First-principles data

## rhombohedral HgAgF3 (space group R3c, #161)
HSE06 under pressure (with r²SCAN's cells and pressures) results
dE_g/d ln V of the lowest direct gap (HSE06): 1.19 eV

## SrAu2S2 (space group I41/amd)
HSE06 under pressure (with r²SCAN+rVV10's cells and pressures) results
dE_g/d ln V of the lowest direct gap (HSE06): 5.24 eV

## orthorhombic Au3LiNa4O4 (space group Pmn2_1, #31)
HSE06 under pressure (with r²SCAN's cells and pressures) results
dE_g/d ln V of the lowest direct gap (HSE06): 0.08 eV

## orthorhombic AlBa3Sb3 (space group Cmce, #64)
HSE06 under pressure (with r²SCAN+rVV10's cells and pressures) results
dE_g/d ln V of the lowest direct gap (HSE06): 1.36 eV

## PbIn6I10 (space group P-31c)
HSE06 under pressure (with r²SCAN+rVV10's cells and pressures) results
dE_g/d ln V of the lowest direct gap (HSE06): 4.32 eV

## Rb2AgIrF6 (space group Fm-3m)
HSE06 under pressure (with PBEsol's cells and pressures) results
dE_g/d ln V of the lowest direct gap (HSE06): -3.02 eV

## orthorhombic KCsTe (space group Pbca, #61)
HSE06 under pressure (with r²SCAN's cells and pressures) results
dE_g/d ln V of the lowest direct gap (HSE06): -1.53 eV

## monoclinic PaIn2F7 (space group C2/c, #15)
HSE06 under pressure (with r²SCAN's cells and pressures) results
dE_g/d ln V of the lowest direct gap (HSE06): 2.86 eV

## triclinic Li11P2S9Cl3 (space group P1, #1)
HSE06 under pressure (with r²SCAN+rVV10's cells and pressures) results
dE_g/d ln V of the lowest direct gap (HSE06): -0.46 eV

## orthorhombic AuRbSe (space group Cmcm, #63)
HSE06 under pressure (with r²SCAN+rVV10's cells and pressures) results
dE_g/d ln V of the lowest direct gap (HSE06): -0.75 eV

## Li3LaSb2 (space group P-3m1)
HSE06 under pressure (with r²SCAN's cells and pressures) results
dE_g/d ln V of the lowest direct gap (HSE06): 1.87 eV